| formula | space group | functional | result | experimental value |
|---|---|---|---|---|
| chalcopyrite CdGeAs2 | - | r2SCAN+D4 | minimum VB1–VB2 splitting over states near the VBM 0.14 eV; smallest principal effective mass of holes 0.09 m_e; largest principal effective mass of holes 0.35 m_e; energy separation between the highest and second-highest valence bands at the VBM k-point 0.24 eV; average effective mass of the heavier carrier 0.18 m_e; electron–hole directional contrast 2.2 | hole mass = 0.3 m_e (chalcopyrite, 300 K) |
| LuCuS2 | Pnma | r2SCAN+D4 | minimum VB1–VB2 splitting over states near the VBM 0.01 eV; smallest principal effective mass of holes 0.75 m_e; largest principal effective mass of holes 1.67 m_e; energy separation between the highest and second-highest valence bands at the VBM k-point 0.08 eV; electron DOS effective mass m*_DOS (limited) 1.55 m_e | - |
| Hg2AgPBr2 | I-42d | r2SCAN+D4 | minimum VB1–VB2 splitting over states near the VBM 0.60 eV; smallest principal effective mass of holes 1.16 m_e; largest principal effective mass of holes 1.27 m_e; energy separation between the highest and second-highest valence bands at the VBM k-point 0.67 eV | - |
| CuAgI2 | P-4m2 | r2SCAN+D4 | minimum VB1–VB2 splitting over states near the VBM 0.00 eV; smallest principal effective mass of holes 1.10 m_e; largest principal effective mass of holes 1.79 m_e; energy separation between the highest and second-highest valence bands at the VBM k-point 0.00 eV; maximum electron or hole effective mass over all directions 1.79 m_e; larger of the electron and hole density-of-states effective masses 2.22 m_e | - |
| MnNiLa2O6 | I4/m | r2SCAN+U | minimum VB1–VB2 splitting over states near the VBM 0.01 eV; smallest principal effective mass of holes 0.49 m_e; largest principal effective mass of holes 1.32 m_e; energy separation between the highest and second-highest valence bands at the VBM k-point 0.08 eV | - |
| BiSI | P3m1 | r2SCAN+D4 | minimum VB1–VB2 splitting over states near the VBM 0.34 eV; smallest principal effective mass of holes 0.89 m_e; largest principal effective mass of holes 1.86 m_e; energy separation between the highest and second-highest valence bands at the VBM k-point 0.50 eV | - |
| BiCl3 | Pnma | r2SCAN+D4 | minimum VB1–VB2 splitting over states near the VBM 0.00 eV; smallest principal effective mass of holes 1.91 m_e; largest principal effective mass of holes 4.29 m_e; energy separation between the highest and second-highest valence bands at the VBM k-point 0.05 eV; average effective mass of the heavier carrier 2.40 m_e; mean effective mass ratio max(m_e*, m_h*)/min(m_e*, m_h*) 3.23 | - |
| Cu4SI2 | C2 | r2SCAN+D4 | minimum VB1–VB2 splitting over states near the VBM 0.42 eV; smallest principal effective mass of holes 0.34 m_e; largest principal effective mass of holes 6.81 m_e; energy separation between the highest and second-highest valence bands at the VBM k-point 0.53 eV; avg. intralayer electron eff. mass 0.33 m_e | - |
| BiI2Br | Pnma | r2SCAN+D4 | minimum VB1–VB2 splitting over states near the VBM 0.00 eV; smallest principal effective mass of holes 0.60 m_e; energy separation between the highest and second-highest valence bands at the VBM k-point 0.00 eV; electron DOS effective mass m*_DOS (limited) 1.56 m_e | - |
| Cr3In5O12 | I213 | r2SCAN+U | minimum VB1–VB2 splitting over states near the VBM 0.00 eV; smallest principal effective mass of holes 34.14 m_e; largest principal effective mass of holes 34.14 m_e; energy separation between the highest and second-highest valence bands at the VBM k-point 0.10 eV; abs(E_c↑ − E_c↓) 0.11 eV; depth of the highest opposite-spin valence state below the valence band maximum 0.90 eV | - |
| CdSb2S3Br2 | P21/m | r2SCAN+D4 | minimum VB1–VB2 splitting over states near the VBM 0.06 eV; smallest principal effective mass of holes 0.94 m_e; largest principal effective mass of holes 2.46 m_e; energy separation between the highest and second-highest valence bands at the VBM k-point 0.08 eV; conduction-band effective mass ratio in the layer plane (heaviest to lightest direction) 20.1; electron effective mass along the lightest in-plane direction 0.85 m_e | - |
| ScOI | R-3m | r2SCAN+D4 | minimum VB1–VB2 splitting over states near the VBM 0.00 eV; smallest principal effective mass of holes 0.48 m_e; largest principal effective mass of holes 4.61 m_e; energy separation between the highest and second-highest valence bands at the VBM k-point 0.00 eV; average in-plane m_h* 0.48 m_e | - |
| ZrGeTe4 | Cmc21 | r2SCAN+D4 | minimum VB1–VB2 splitting over states near the VBM 0.14 eV; smallest principal effective mass of holes 0.32 m_e; largest principal effective mass of holes 0.86 m_e; energy separation between the highest and second-highest valence bands at the VBM k-point 0.24 eV; hole mass anisotropy ratio m*_max/m*_min in the layer plane 2.7; lightest in-plane hole effective mass 0.32 m_e | - |
| chalcopyrite GaAgSe2 | I-42d | r2SCAN+D4 | minimum VB1–VB2 splitting over states near the VBM 0.20 eV; smallest principal effective mass of holes 0.34 m_e; largest principal effective mass of holes 0.86 m_e; energy separation between the highest and second-highest valence bands at the VBM k-point 0.27 eV; abs(E_c↑ − E_c↓) 0.00 eV; depth of the highest opposite-spin valence state below the valence band maximum 0.00 eV | - |
| alpha-BiBr | C2/m | r2SCAN+D4 | minimum VB1–VB2 splitting over states near the VBM 0.04 eV; smallest principal effective mass of holes 0.43 m_e; largest principal effective mass of holes 0.86 m_e; energy separation between the highest and second-highest valence bands at the VBM k-point 0.13 eV | - |
| SiI2 | R-3m | r2SCAN+D4 | minimum VB1–VB2 splitting over states near the VBM 1.42 eV; smallest principal effective mass of holes 0.97 m_e; largest principal effective mass of holes 1.32 m_e; energy separation between the highest and second-highest valence bands at the VBM k-point 1.62 eV; avg. intralayer electron eff. mass 0.25 m_e | - |